Sn3As2Te2S4 (R-3m), hole-type charge carriers
functional: r2SCAN+SOC
remark: The undoped crystal's own electrons and holes change the coefficient by 10 μV/K or more up to 10¹⁸ per cm³ at 300 K, up to 10¹⁹ at 600 K and up to 10²⁰ at 900 K, and the second set's often at heavier doping and lower temperature too. Those values hang on the gap, and on giving electrons and holes the same relaxation time. r2SCAN usually makes a gap too narrow. HSE06 gives these bands a gap of 0.18 eV
thermopower at 600 K for a doping level of 1e+21 cm⁻³: 72 uV/K

Ag5SbS4 (Cmc21), r2SCAN-optimized structure
functional: G0W0 and the Wannier-Mott model, for the lowest exciton, which may be dark or indirect
remark: with the binding by the Wannier–Mott model
computed opt. band gap: 1.57 eV
experiment: band gap 1.6 eV (stephanite)

W2SeS3 (Pm), sulfur antisite on the tungsten site, Wyckoff position 1b at (0.49, 0.5, 1.0)
functional: hybrid DFT (HSE06)
(0/-) acceptor level above the valence band: 0.77 eV
(0/-) acceptor level below the conduction band: 0.76 eV
(-/2-) double acceptor level above the valence band: 1.31 eV
(-/2-) double acceptor level below the conduction band: 0.23 eV

intermetallic Mg3PdAu (Cmcm)
functional: DFT (r2SCAN)
absolute value of eQV_zz/h at the gold nucleus: 62.2 MHz
frequency of the uppermost Au NQR line: 31.1 MHz

WMo3Se4S4 (P3m1)
functional: r2SCAN+SOC
remark: The undoped crystal's own electrons and holes change the coefficient by 10 μV/K or more up to 10¹⁸ per cm³ at 600 K and up to 10¹⁹ at 900 K, and the second set's often at heavier doping and lower temperature too. Those values hang on the gap, and on giving electrons and holes the same relaxation time. r2SCAN usually makes a gap too narrow. HSE06 gives these bands a gap of 0.90 eV
undoped electrical conductivity over relaxation time along the c axis at room temperature: 1.8e-06 ×10¹⁸ per Ω m s
undoped electrical conductivity over relaxation time along the c axis at 600 K: 0.0013 ×10¹⁸ per Ω m s
undoped electrical conductivity over relaxation time along the c axis at 900 K: 0.016 ×10¹⁸ per Ω m s

cobalt indium boride (Co3InB) (Pm-3m)
functional: r2SCAN+SOC
magnetocrystalline anisotropy energy per unit volume: -1.20 MJ/m³
anisotropy energy E_ani: -0.22 meV per magnetic atom

strontium iron osmium oxide (Sr3Fe2OsO9) (P-3m1), Mössbauer hyperfine parameters of 189Os
functional: DFT (r2SCAN)
eQV_zz(Os): 0.48 mm/s

lead zirconium titanium oxide (Pb5Zr4TiO15) (Cm), negative charge carriers (e⁻)
functional: HSE06+SOC
thermopower at 600 K for a doping level of 1e+18 cm⁻³: -574 uV/K
thermopower at 600 K for a doping level of 1e+19 cm⁻³: -376 uV/K
thermopower at 600 K for a doping level of 1e+20 cm⁻³: -187 uV/K
thermopower at 600 K for a doping level of 1e+21 cm⁻³: -57 uV/K

calcium platinum silver germanide (Ca2Pt4AgGe3) (P-4m2)
functional: DFT (r2SCAN)
zz component of the Ag electric-field-gradient tensor in its principal axis system: 0.15 ×10²¹ V/m²

intermetallic Cr2Rh3Ir3 (P-6m2), Mössbauer hyperfine parameters of 193Ir
functional: DFT (r2SCAN)
quadrupole splitting ΔEQ of Ir: -0.92 mm/s
zz component of the Ir electric-field-gradient tensor in its principal axis system: -5.98 ×10²¹ V/m²
ηQ(Ir): 0.01

La5Zn2Bi (I4/mcm)
functional: DFT (r2SCAN)
ηQ(Zn): 0.60

strontium cadmium phosphide (SrCd2P2) (P-3m1)
functional: HSE06+SOC
S_undoped(900 K) with DOS scattering: -781 uV/K

gallium sulfide (Ga2S3) (Cm)
functional: r2SCAN+SOC
electrical conductivity per relaxation time σ/τ of the undoped material in its most conductive direction at 900 K: 0.00011 ×10¹⁸ per Ω m s
undoped electrical conductivity over relaxation time along the second principal axis at 900 K: 1.4e-05 ×10¹⁸ per Ω m s
σ3/τ (undoped, 900 K): 7e-06 ×10¹⁸ per Ω m s

tungsten oxide (WO3) (P21/c), chlorine substituting for oxygen, at (0.25, 0.18, 0.49), Wyckoff 4e, for the growth condition that minimizes the defect's E_f
functional: r2SCAN with HSE06 band edges
remark: further charges may be stable
E_form (EF at midgap): -0.09 eV

lanthanum vanadium oxide (LaVO3) (P21/c)
functional: r2SCAN+U
d ln M/d ln V: 0.32

intermetallic Sc3FeCo2 (P4/mmm)
functional: DFT (r2SCAN)
mean Fe spin magnetic moment including the spin polarization it induces: 1.98 μB
mean Co spin magnetic moment including the spin polarization it induces: 0.96 μB